* V_O defect in the interface region of a-HfO₂ on a-InGaZn₄O₇, 6.6 Å into the amorphous InGaZn4O7 from interface 2, total charge +1, reaction: H in the O vacancy → the vacancy + H on a nearby anion: HSE06 + transition-state theory with a kT/h prefactor (remark: one path at one site in one model; an end point may not be fully relaxed; the products have a lower arrangement; not checked against measurements) zero-point-corrected log10 of the reverse reaction rate in s⁻¹ at 125 °C 2.2, zero-point-corrected log10 of the reverse reaction rate in s⁻¹ at 400 °C 6.8
* missing O atom near the interface of amorphous SiO₂ with amorphous InGaZnO₄, atomistic model 2, 1.2 Å into the amorphous InGaZnO4 from interface 1, total charge +1, reaction: H in the O vacancy → the vacancy + H on a nearby anion: r2SCAN + transition-state theory with a kT/h prefactor (remark: one path at one site in one model; the products have a lower arrangement; not checked against measurements) zero-point-corrected log10 of the reverse reaction rate in s⁻¹ at 125 °C 7.6, zero-point-corrected log10 of the reverse reaction rate in s⁻¹ at 400 °C 10.0
* V_O defect in the interface region of a-Al₂O₃ on a-In₃GaZn₂O₈, 2.6 Å into the amorphous In3GaZn2O8 from interface 1, total charge 0, reaction: the O vacancy + H2 → 2 H on its cations: HISS + transition-state theory with a kT/h prefactor (remark: one path at one site in one model; not checked against measurements) zero-point-corrected log10 of the reverse reaction rate in s⁻¹ at 125 °C -1.5, zero-point-corrected log10 of the reverse reaction rate in s⁻¹ at 400 °C 4.6
* unsaturated bond on a Si atom bonded to three other Si atoms, close to the interface of SiO₂ on Si(001), model 3, 0.8 Å into the Si from interface 2, total charge +1, reaction: Si-H + H on an anion → bare Si + H2: HSE06 + transition-state theory with a kT/h prefactor (remark: one path at one site in one model; the H2 is bound to the site; this method missed its lab check) zero-point-corrected log10 of the reverse reaction rate in s⁻¹ at 125 °C 9.8, zero-point-corrected log10 of the reverse reaction rate in s⁻¹ at 400 °C 11.3
* V_O defect in the interface region of a-Al₂O₃ on a-InGaZnO₄, 0.4 Å into the amorphous Al2O3 from interface 2, total charge +1, reaction: H in the O vacancy → the vacancy + H on a nearby anion: HSE06 + transition-state theory with a kT/h prefactor (remark: one path at one site in one model; the products have a lower arrangement; not checked against measurements) zero-point-corrected log10 of the reverse reaction rate in s⁻¹ at 125 °C 7.5, zero-point-corrected log10 of the reverse reaction rate in s⁻¹ at 400 °C 9.9
* N(Si)2(Ga) dangling-bond defect near the interfaces of Si₃N₄ with the polar faces of Al₀.₂₅Ga₀.₇₅N, 1.5 Å into the amorphous Si3N4 from interface 1, the metal face, (0001), of Al0.25Ga0.75N against Si3N4, total charge 0, reaction: N• + H2 → N-H + H: LC-ωPBE + transition-state theory with a kT/h prefactor (remark: one path at one site in one model; the bonds that change differ from those named; the released atom ends up bonded, not free; more than one step, with one saddle converged; not checked against measurements) zero-point-corrected log10 of the reverse reaction rate in s⁻¹ at 125 °C -19.6, zero-point-corrected log10 of the reverse reaction rate in s⁻¹ at 400 °C -6.1
* SiO₂ on Si₀.₇₅Ge₀.₂₅(001) pseudomorphic to Si, Si dangling bond (backed by two Si and one Ge, a model of the Pb1 centre) near the interface, 1.0 Å into the Si0.75Ge0.25 from interface 1, total charge 0, reaction: Si-H + H2O → Si-OH + H2: HISS + transition-state theory with a kT/h prefactor (remark: one path at one site in one model; the products have a lower arrangement; not checked against measurements) zero-point-corrected log10 of the reverse reaction rate in s⁻¹ at 125 °C -7.9, zero-point-corrected log10 of the reverse reaction rate in s⁻¹ at 400 °C 0.8
* dangling bond on an N atom bonded to two Si, near the Si₃N₄–Si(001) interface, 4.4 Å into the amorphous Si3N4 from interface 1, total charge 0, reaction: N• + H2 → N-H + H: r2SCAN + transition-state theory with a kT/h prefactor (remark: one path at one site in one model; the products have a lower arrangement; not checked against measurements) zero-point-corrected log10 of the reverse reaction rate in s⁻¹ at 125 °C 8.8, zero-point-corrected log10 of the reverse reaction rate in s⁻¹ at 400 °C 10.7
* silicon dangling bond with two Si neighbors and one O neighbor, near the interface of a HfO₂/SiO₂ bilayer on Si(001), 0.6 Å into the Si from interface 1, the upper (001) face of Si against SiO2, total charge 0, reaction: Si-H → bare Si + H in a nearby bond: RPBE + transition-state theory with a kT/h prefactor (remark: one path at one site in one model; the products have a lower arrangement; the same calculation in HSE06 missed its lab check) zero-point-corrected log10 of the reverse reaction rate in s⁻¹ at 125 °C 5.8, zero-point-corrected log10 of the reverse reaction rate in s⁻¹ at 400 °C 9.0
* a Ga dangling bond (backed by three N) near the interface of Al2SiO5 on GaN(0001), 0.9 Å into the GaN from interface 1, the Ga face, (0001), of GaN against Al2SiO5, total charge 0, reaction: Ga• + HF → Ga-F + H: LC-ωPBE + transition-state theory with a kT/h prefactor (remark: one path at one site in one model; not checked against measurements) zero-point-corrected log10 of the reverse reaction rate in s⁻¹ at 125 °C 4.7, zero-point-corrected log10 of the reverse reaction rate in s⁻¹ at 400 °C 8.3
* a Ge dangling bond (backed by two Si and one Ge) near the interface of SiO2 on relaxed Si0.25Ge0.75(001), 1.4 Å into the Si0.25Ge0.75 from interface 1, total charge +1, reaction: Ge-H + H on an anion → bare Ge + H2: HISS + transition-state theory with a kT/h prefactor (remark: one path at one site in one model; the same calculation in HSE06 missed its lab check) zero-point-corrected log10 of the reverse reaction rate in s⁻¹ at 125 °C 7.5, zero-point-corrected log10 of the reverse reaction rate in s⁻¹ at 400 °C 9.9
* V_O defect in the interface region of a-Al₂O₃ on a-SiO₂, 1.2 Å into the amorphous Al2O3 from interface 1, total charge +2, reaction: H in the O vacancy + H on a nearby anion → the vacancy + H2: HSE06 + transition-state theory with a kT/h prefactor (remark: one path at one site in one model; more than one step, with one saddle converged; not checked against measurements) zero-point-corrected log10 of the reverse reaction rate in s⁻¹ at 125 °C 6.7, zero-point-corrected log10 of the reverse reaction rate in s⁻¹ at 400 °C 9.5
* threefold-coordinated Si atom bonded to two N and one O, close to the Si₂N₂O/Si(001) interface, 3.4 Å into the amorphous Si2N2O from interface 2, total charge 0, reaction: Si-F + H2O → Si-OH + HF: HISS + transition-state theory with a kT/h prefactor (remark: one path at one site in one model; the end differs between HSE06 and r2SCAN; not checked against measurements) zero-point-corrected log10 of the reverse reaction rate in s⁻¹ at 125 °C -4.2, zero-point-corrected log10 of the reverse reaction rate in s⁻¹ at 400 °C 3.0
* oxygen vacancy (V_O) in the vicinity of the GeO₂/Ge(001) interface, 0.6 Å into the amorphous GeO2 from interface 1, total charge 0, reaction: Ge-Ge + H2O → Ge-OH + H-Ge: r2SCAN+rVV10 + transition-state theory with a kT/h prefactor (remark: one path at one site in one model; an end point may not be fully relaxed; may include a change elsewhere in the stack; not checked against measurements) zero-point-corrected log10 of the reverse reaction rate in s⁻¹ at 125 °C -0.4, zero-point-corrected log10 of the reverse reaction rate in s⁻¹ at 400 °C 5.2
* unsaturated Si bond (backing atoms Ge, Ge, Si) in the vicinity of the boundary between HfO₂/SiO₂ and Si₀.₇₅Ge₀.₂₅(001) constrained to the Si in-plane lattice parameter, 0.6 Å into the Si0.75Ge0.25 from interface 4, the lower (001) face of Si0.75Ge0.25 against SiO2, total charge +1, reaction: Si-H + H in a bond of the channel → bare Si + H2: HSE06 + transition-state theory with a kT/h prefactor (remark: one path at one site in one model; an end point may not be fully relaxed; the path dips below its end; this method missed its lab check) zero-point-corrected log10 of the reverse reaction rate in s⁻¹ at 125 °C 10.8, zero-point-corrected log10 of the reverse reaction rate in s⁻¹ at 400 °C 11.9
* V_O defect in the interface region of a-HfO₂ on a-InGaZnO₄, 1.5 Å into the amorphous HfO2 from interface 2, total charge 0, reaction: the O vacancy + H2 → 2 H on its cations: RPBE + transition-state theory with a kT/h prefactor (remark: one path at one site in one model; not checked against measurements) zero-point-corrected log10 of the reverse reaction rate in s⁻¹ at 125 °C 2.4, zero-point-corrected log10 of the reverse reaction rate in s⁻¹ at 400 °C 6.9
* O vacancy in the interfacial region between an amorphous Al₂O₃ film and the ZnO(11-20) substrate, 5.3 Å into the amorphous Al2O3 from interface 1, total charge +1, reaction: H in the O vacancy → the vacancy + H on a nearby anion: r2SCAN + transition-state theory with a kT/h prefactor (remark: one path at one site in one model; the products have a lower arrangement; not checked against measurements) zero-point-corrected log10 of the reverse reaction rate in s⁻¹ at 125 °C 0.2, zero-point-corrected log10 of the reverse reaction rate in s⁻¹ at 400 °C 5.6
* normal O site near the interface of an amorphous HfO₂ film on amorphous In₂O₃, 1.6 Å into the amorphous In2O3 from interface 2, total charge +1, reaction: O-H → H on another O, sought towards the channel's middle: r2SCAN + transition-state theory with a kT/h prefactor (remark: one path at one site in one model; not checked against measurements) zero-point-corrected log10 of the reverse reaction rate in s⁻¹ at 125 °C 7.0, zero-point-corrected log10 of the reverse reaction rate in s⁻¹ at 400 °C 9.6
* Si dangling bond (backed by two O and one Ge) near the interface of SiO2 on Ge(001), 1.1 Å into the amorphous SiO2 from interface 2, total charge +1, reaction: Si-H + H on an anion → bare Si + H2: HISS + transition-state theory with a kT/h prefactor (remark: one path at one site in one model; the bonds that change differ from those named; the same calculation in HSE06 missed its lab check) zero-point-corrected log10 of the reverse reaction rate in s⁻¹ at 125 °C -4.0, zero-point-corrected log10 of the reverse reaction rate in s⁻¹ at 400 °C 3.2
* an N vacancy near the interface of Si3N4 on the polar faces of GaN, 3.9 Å into the GaN from interface 1, the Ga face, (0001), of GaN against Si3N4, total charge +1, reaction: the N vacancy + H2 → 2 H on its cations: r2SCAN + transition-state theory with a kT/h prefactor (remark: one path at one site in one model; not checked against measurements) zero-point-corrected log10 of the reverse reaction rate in s⁻¹ at 125 °C -14.0, zero-point-corrected log10 of the reverse reaction rate in s⁻¹ at 400 °C -2.8
* Ga dangling bond back-bonded to three N atoms near the interface of SiO₂ on the polar faces of GaN, 0.7 Å into the GaN from interface 1, the Ga face, (0001), of GaN against SiO2, total charge 0, reaction: Ga• + H2 → Ga-H + H: HSE06 + transition-state theory with a kT/h prefactor (remark: one path at one site in one model; the released atom ends up bonded, not free; more than one step, with one saddle converged; not checked against measurements) zero-point-corrected log10 of the reverse reaction rate in s⁻¹ at 125 °C 7.4, zero-point-corrected log10 of the reverse reaction rate in s⁻¹ at 400 °C 9.9
* V_O defect in the interface region of a-ZrO₂ on a-SiO₂, 1.2 Å into the amorphous ZrO2 from interface 1, total charge 0, reaction: the O vacancy + H2 → 2 H on its cations: r2SCAN + transition-state theory with a kT/h prefactor (remark: one path at one site in one model; the bonds that change differ from those named; the H2 is bound to the site; may include a change elsewhere in the stack; not checked against measurements) zero-point-corrected log10 of the reverse reaction rate in s⁻¹ at 125 °C -7.5, zero-point-corrected log10 of the reverse reaction rate in s⁻¹ at 400 °C 1.1
* a Si dangling bond (backed by three Si) near the interface of HfO2 on Si(001), 0.7 Å into the Si from interface 2, the lower (001) face of Si against HfO2, total charge 0, reaction: Si• + HCl → Si-Cl + H: HISS + transition-state theory with a kT/h prefactor (remark: one path at one site in one model; the bonds that change differ from those named; the released atom ends up bonded, not free; an end point may not be fully relaxed; the products have a lower arrangement; not checked against measurements) zero-point-corrected log10 of the reverse reaction rate in s⁻¹ at 125 °C -1.6, zero-point-corrected log10 of the reverse reaction rate in s⁻¹ at 400 °C 4.6
* O vacancy near the SiO₂/4H-SiC interface on the polar basal-plane faces, 0.9 Å into the amorphous SiO2 from interface 1, the Si face, (0001), of 4H-SiC against SiO2, total charge +1, reaction: Si-H-Si → Si-Si + H on a nearby anion: HISS + transition-state theory with a kT/h prefactor (remark: one path at one site in one model; the products have a lower arrangement; not checked against measurements) zero-point-corrected log10 of the reverse reaction rate in s⁻¹ at 125 °C -6.0, zero-point-corrected log10 of the reverse reaction rate in s⁻¹ at 400 °C 2.0
* an O vacancy near the interface of amorphous Al2O3 on β-Ga2O3(-201), 1.1 Å into the amorphous Al2O3 from interface 1, total charge +2, reaction: H in the O vacancy + H on a nearby anion → the vacancy + H2: HISS + transition-state theory with a kT/h prefactor (remark: one path at one site in one model; the products have a lower arrangement; not checked against measurements) zero-point-corrected log10 of the reverse reaction rate in s⁻¹ at 125 °C 10.0, zero-point-corrected log10 of the reverse reaction rate in s⁻¹ at 400 °C 11.4
* V_O defect in the interface region of a-Al₂O₃ on a-InGaZn₄O₇, 2.1 Å into the amorphous Al2O3 from interface 2, total charge +2, reaction: H in the O vacancy + H on a nearby anion → the vacancy + H2: HISS + transition-state theory with a kT/h prefactor (remark: one path at one site in one model; the products have a lower arrangement; not checked against measurements) zero-point-corrected log10 of the reverse reaction rate in s⁻¹ at 125 °C 8.9, zero-point-corrected log10 of the reverse reaction rate in s⁻¹ at 400 °C 10.8
* V_O defect in the interface region of a-ZrO₂ on a-Al₂O₃, 0.1 Å into the amorphous Al2O3 from interface 1, total charge +1, reaction: H in the O vacancy → the vacancy + H on a nearby anion: HSE06 + transition-state theory with a kT/h prefactor (remark: one path at one site in one model; an end point may not be fully relaxed; not checked against measurements) zero-point-corrected log10 of the reverse reaction rate in s⁻¹ at 125 °C 6.7, zero-point-corrected log10 of the reverse reaction rate in s⁻¹ at 400 °C 9.5
* unsaturated bond on a Si atom bonded to three O atoms, close to the interface of SiO₂ on Si₀.₅Ge₀.₅(001) strained to match Si, 3.6 Å into the amorphous SiO2 from interface 2, total charge 0, reaction: Si• + H2O → Si-OH + H: r2SCAN + transition-state theory with a kT/h prefactor (remark: one path at one site in one model; an end point may not be fully relaxed; not checked against measurements) zero-point-corrected log10 of the reverse reaction rate in s⁻¹ at 125 °C 3.0, zero-point-corrected log10 of the reverse reaction rate in s⁻¹ at 400 °C 7.3
* V_O near the interface of orthorhombic Hf₀.₅Zr₀.₅O₂ with its (100) face on amorphous SiO₂, 1.8 Å into the amorphous SiO2 from interface 1, total charge 0, reaction: Si-Si + H2 → Si-H + H-Si: r2SCAN+rVV10 + transition-state theory with a kT/h prefactor (remark: one path at one site in one model; the products have a lower arrangement; not checked against measurements) zero-point-corrected log10 of the reverse reaction rate in s⁻¹ at 125 °C -10.8, zero-point-corrected log10 of the reverse reaction rate in s⁻¹ at 400 °C -0.9
* threefold-coordinated Si atom bonded to two N and one O, close to the Si₄O₅N₂/Si(001) interface, 4.1 Å into the amorphous Si4O5N2 from interface 1, total charge 0, reaction: Si-Cl + H2O → Si-OH + HCl: HISS + transition-state theory with a kT/h prefactor (remark: one path at one site in one model; an end point may not be fully relaxed; not checked against measurements) zero-point-corrected log10 of the reverse reaction rate in s⁻¹ at 125 °C 1.6, zero-point-corrected log10 of the reverse reaction rate in s⁻¹ at 400 °C 6.4
* an N dangling bond (backed by two Al and one Ga) near the interface of SiO2 on the polar faces of Al0.25Ga0.75N, 0.8 Å into the Al0.25Ga0.75N from interface 2, the N face, (000-1), of Al0.25Ga0.75N against SiO2, total charge 0, reaction: N• + H2 → N-H + H: r2SCAN + transition-state theory with a kT/h prefactor (remark: one path at one site in one model; not checked against measurements) zero-point-corrected log10 of the reverse reaction rate in s⁻¹ at 125 °C 6.5, zero-point-corrected log10 of the reverse reaction rate in s⁻¹ at 400 °C 9.4
* •Ga≡N3 defect near the Al₂O₃/Al₀.₂₅Ga₀.₇₅N(0001) interface, 0.9 Å into the Al0.25Ga0.75N from interface 1, the Ga face, (0001), of Al0.25Ga0.75N against Al2O3, total charge 0, reaction: Ga• + HF → Ga-F + H: LC-ωPBE + transition-state theory with a kT/h prefactor (remark: one path at one site in one model; the released atom ends up bonded, not free; not checked against measurements) zero-point-corrected log10 of the reverse reaction rate in s⁻¹ at 125 °C 4.8, zero-point-corrected log10 of the reverse reaction rate in s⁻¹ at 400 °C 8.4